| compound | symmetry | case | functional | remark | result |
|---|---|---|---|---|---|
| Co (cobalt metal) | - | (111)-oriented film, ~10 Å thick, outermost Co replaced by Cu | DFT (PBEsol) | - | near-Fermi-level density of states (DOS, window half-width ≈ 0.2 eV) 0.846 states/eV per atom; spin polarization near the Fermi level -58.44 %; maximum local spin moment 1.668 μB |
| MnCo | Pm-3m, #221 | - | DFT (PBE) | - | near-Fermi-level density of states (DOS, window half-width ≈ 0.2 eV) 0.861 states/eV per atom; ⟨vF⟩ 3.038 10⁵ m/s; spin polarization near the Fermi level 81.07 %; maximum local spin moment 2.669 μB |
| AlAg (11-20) surface | P-6m2, #187 | slab thickness = 4.4 Å | DFT (PBEsol) | doubtful | near-Fermi-level density of states (DOS, window half-width ≈ 0.2 eV) 0.513 states/eV per atom |
| V3Ta2Si (10-10) surface | P6_3/mmc, #194 | slab thickness = 4.3 Å | DFT (PBE) | - | near-Fermi-level density of states (DOS, window half-width ≈ 0.2 eV) 1.538 states/eV per atom |
| Cu | Fm-3m | (001) surface, 8.9 Å film | DFT (r2SCAN) | doubtful | near-Fermi-level density of states (DOS, window half-width ≈ 0.2 eV) 0.308 states/eV per atom |
| GaSe | P63/mmc | - | DFT (PBE) | - | near-Fermi-level density of states (DOS, window half-width ≈ 0.2 eV) 0.300 states/eV per atom |
| TiSi (titanium monosilicide) | - | (010)-oriented film, ~13 Å thick, outermost Ti replaced by Hf | DFT (PBE) | - | near-Fermi-level density of states (DOS, window half-width ≈ 0.2 eV) 0.618 states/eV per atom |
| Mo2WTa | Fm-3m, #225 | - | DFT (PBEsol) | - | near-Fermi-level density of states (DOS, window half-width ≈ 0.2 eV) 0.454 states/eV per atom; ⟨vF⟩ 7.348 10⁵ m/s |
| D022-Ga3Ti (100) surface | - | slab thickness = 7.5 Å | DFT (r2SCAN) | - | near-Fermi-level density of states (DOS, window half-width ≈ 0.2 eV) 0.647 states/eV per atom |
| SbTaSe4 | Cm, #8 | - | PBE+D3(BJ) | - | near-Fermi-level density of states (DOS, window half-width ≈ 0.2 eV) 0.335 states/eV per atom |
| FeCo2NiB2 | Fmm2 | - | BLYP | - | near-Fermi-level density of states (DOS, window half-width ≈ 0.2 eV) 0.997 states/eV per atom; spin polarization near the Fermi level -48.47 %; maximum local spin moment 2.016 μB |
| Pt2GeSi | P2_1/m, #11 | - | DFT (PBE) | - | near-Fermi-level density of states (DOS, window half-width ≈ 0.2 eV) 0.265 states/eV per atom |
| hcp yttrium (10-11) surface | - | slab thickness = 8.2 Å | vdW-DF-C09 | - | near-Fermi-level density of states (DOS, window half-width ≈ 0.2 eV) 2.106 states/eV per atom |
| Zn2FeNb (110) surface | P4/mmm, #123 | slab thickness = 3.9 Å | DFT (PBE) | - | near-Fermi-level density of states (DOS, window half-width ≈ 0.2 eV) 0.541 states/eV per atom; spin polarization near the Fermi level 26.00 %; maximum local spin moment 2.413 μB |
| CuAl | R-3m, #166 | - | DFT (PBE) | - | near-Fermi-level density of states (DOS, window half-width ≈ 0.2 eV) 0.310 states/eV per atom; ⟨vF⟩ 9.517 10⁵ m/s |
| NbSe2 (niobium(IV) selenide) | P6_3/mmc, #194 | freestanding sheet, 1 ML | PBE+D3(BJ) | - | near-Fermi-level density of states (DOS, window half-width ≈ 0.2 eV) 0.888 states/eV per atom |